{"formula": "hexagonal La2O3", "case": "point defect N_{O}, charge 0, spin 1/2, on the O site with 6 La at a mean 2.73 Å, about D3d symmetry, nucleus: O with 4 La at 2.37 to 2.43 Å, 3.14 Å from the atom with the most spin, mean of 6 alike", "xc": "hybrid DFT (HSE06)", "isotropic ¹⁷O HFCC [MHz]": -0.76, "¹⁷O anisotropic hfi parameter (A∥ − a)/2 [MHz]": -1.21, "quadrupolar coupling constant χ of oxygen-17 [MHz]": -0.31, "quadrupolar asymmetry parameter ηQ": 0.42, "N↑ − N↓ in the atom's Voronoi cell [electrons]": 0.006, "p-projected spin magnetization within the atom's PAW sphere [electrons]": 0.004}
{"formula": "β-Ga2O3", "case": "point defect P_{O}, charge 0, spin 1/2, on the O site with 3 Ga at a mean 1.91 Å, about Cs symmetry, nucleus: O with 3 Ga at 1.84 to 1.96 Å, 3.16 Å from the atom with the most spin, mean of 2 alike", "xc": "PBEsol on HSE06 geometries", "remark": "this charge is never the stable one", "isotropic ¹⁷O HFCC [MHz]": -16.4, "¹⁷O anisotropic hfi parameter (A∥ − a)/2 [MHz]": -4.33, "quadrupolar coupling constant χ of oxygen-17 [MHz]": 6.59, "N↑ − N↓ in the atom's Voronoi cell [electrons]": 0.031}
{"formula": "rutile GeO2", "sg": "P42/mnm, #136", "case": "point defect V_{O}, charge +1, spin 1/2, about C2v symmetry, nucleus: O with 3 Ge at 1.88 to 1.91 Å, 1.88 Å from the atom with the most spin, mean of 2 alike", "xc": "r2SCAN on HSE06 geometries", "remark": "this charge is never the stable one; in a test radical the isotropic part was over 25% off the all-electron value", "isotropic ¹⁷O HFCC [MHz]": -25.4, "¹⁷O anisotropic hfi parameter (A∥ − a)/2 [MHz]": -3.76}
{"formula": "alpha-Al2O3", "sg": "R-3c", "case": "Mg on Al's site, charge 0, spin 1/2, about C1 symmetry, nucleus: O with 3 Al at 1.87 to 2.05 Å and 1 Mg at 2.34 Å, with the most spin", "xc": "PBEsol on HSE06 geometries", "isotropic ¹⁷O HFCC [MHz]": -23.7, "¹⁷O anisotropic hfi parameter (A∥ − a)/2 [MHz]": -70.9, "quadrupolar coupling constant χ of oxygen-17 [MHz]": -6.69, "N↑ − N↓ in the atom's Voronoi cell [electrons]": 0.460}